First-principles data

## monoclinic germanium dioxide (space group P21/c, no. 14), (001) facet, 7.0 Å thick
DFT-HSE06 results
EA: 4.8 eV

## LiNbO2 (lithium niobite) (space group R3m, no. 160), (11-20) facet, 8.7 Å thick
DFT-r2SCAN results
EA: 2.7 eV

## Ga5PAs2Sb2 (space group I-4m2, no. 119), (100) facet, 8.2 Å thick
SOGGA results
EA: 4.1 eV

## YTeBr (space group Pmmn, no. 59), two-dimensional structure, 1 monolayer
r²SCAN+rVV10 results
EA: 4.0 eV

## CsCl2 (space group C2/m, no. 12), (010) facet, 7.1 Å thick
HLE16 results
EA: 5.6 eV

## CsRbCaCl4, (100) film, about 8 Å thick, with Sr for the outermost Ca
DFT-PBEsol results
EA: 1.5 eV

## Al2NP (space group Pmc21), (110) surface, 9.0 Å film
HLE17 results
EA: 4.1 eV

## CsClF (space group I4/mmm, no. 139), (110) facet, 12.0 Å thick
r²SCAN+SOC results
EA: 2.7 eV

## Ag2GeTe3 (space group Imm2, no. 44), (100) facet, 8.9 Å thick
DFT-HSE06 results
EA: 4.3 eV

## tetragonal potassium borohydride, (100) facet, 9.3 Å thick
DFT-HSE06 results
EA: 0.9 eV

## HgZn2Te3 (space group I-4m2), (100) surface, 4.4 Å film
MS1 results
EA: 3.5 eV

## GeSiN2O (space group Cc, no. 9), (010) facet, 5.6 Å thick
DFT-HSE06 results
EA: 3.7 eV